Calculated properties

Y2Ni5Cu5 (Pmmm) was studied in r²SCAN, where its yttrium 4d density of states at the Fermi energy per eV per yttrium atom equals 0.46, its nickel 3d density of states at the Fermi energy per eV per nickel atom equals 0.72 and its copper 3d density of states at the Fermi energy per eV per copper atom equals 0.11.

Mg4AgGa5 (No. 123) was studied in r²SCAN, where its silver 4d density of states at the Fermi energy per eV per silver atom equals 0.062, its gallium 4s density of states at the Fermi energy per eV per gallium atom equals 0.082 and its gallium 4p density of states at the Fermi energy per eV per gallium atom equals 0.40.

Y2Ga4Al3 (No. 64) was studied in r²SCAN, where its yttrium 4d density of states at the Fermi energy per eV per yttrium atom equals 0.44, its gallium 4s density of states at the Fermi energy per eV per gallium atom equals 0.061, its gallium 4p density of states at the Fermi energy per eV per gallium atom equals 0.27 and its aluminum 3p density of states at the Fermi energy per eV per aluminum atom equals 0.13.

Within r²SCAN, Nb4CS5 (No. 12) is found to have a niobium 4d density of states at the Fermi energy per eV per niobium atom of 0.36, a carbon 2p density of states at the Fermi energy per eV per carbon atom of 0.029 and a sulfur 3p density of states at the Fermi energy per eV per sulfur atom of 0.082.

Within r²SCAN, Ni5Si (No. 38) is found to have a nickel 3d density of states at the Fermi energy per eV per nickel atom of 1.11 and a silicon 3p density of states at the Fermi energy per eV per silicon atom of 0.18.

Within r²SCAN, Ni2ZnGe (No. 225) is found to have a nickel 3d density of states at the Fermi energy per eV per nickel atom of 0.54, a zinc 3d density of states at the Fermi energy per eV per zinc atom of 0.013, a germanium 4s density of states at the Fermi energy per eV per germanium atom of 0.066 and a germanium 4p density of states at the Fermi energy per eV per germanium atom of 0.37.

Within r²SCAN, Nd2Fe15Al2 (R-3m) is found to have a neodymium 5d density of states at the Fermi energy per eV per neodymium atom of 0.57, an iron 3d density of states at the Fermi energy per eV per iron atom of 0.71 and an aluminum 3p density of states at the Fermi energy per eV per aluminum atom of 0.28.

Within r²SCAN, Zr5NbRu6 (Immm) is found to have a zirconium 4d density of states at the Fermi energy per eV per zirconium atom of 0.28, a niobium 4d density of states at the Fermi energy per eV per niobium atom of 0.62 and a ruthenium 4d density of states at the Fermi energy per eV per ruthenium atom of 0.41.

MgPdZn4 (No. 216) was studied in r²SCAN, where its palladium 4d density of states at the Fermi energy per eV per palladium atom equals 0.14 and its zinc 3d density of states at the Fermi energy per eV per zinc atom equals 0.004.

Within r²SCAN, Ti2NbPt (P42/mmc) is found to have a titanium 3d density of states at the Fermi energy per eV per titanium atom of 0.76, a niobium 4d density of states at the Fermi energy per eV per niobium atom of 0.51 and a platinum 5d density of states at the Fermi energy per eV per platinum atom of 0.22.

La3CoGe (No. 11) was studied in r²SCAN, where its lanthanum 5d density of states at the Fermi energy per eV per lanthanum atom equals 0.94, its lanthanum 4f density of states at the Fermi energy per eV per lanthanum atom equals 0.087, its cobalt 3d density of states at the Fermi energy per eV per cobalt atom equals 0.59, its germanium 4s density of states at the Fermi energy per eV per germanium atom equals 0.024 and its germanium 4p density of states at the Fermi energy per eV per germanium atom equals 0.23.

CaRhAg (No. 74) was studied in r²SCAN, where its calcium 3d density of states at the Fermi energy per eV per calcium atom equals 0.23, its rhodium 4d density of states at the Fermi energy per eV per rhodium atom equals 1.33 and its silver 4d density of states at the Fermi energy per eV per silver atom equals 0.11.